Calculated properties

1. Lu$_{4}$YLa$_{3}$O$_{12}$ (Pm, no. 6): DFT-PBEsol average nearest-neighbor distance around La (CN = 8) 2.635 Å, average nearest-neighbor distance around Y (CN = 8) 2.545 Å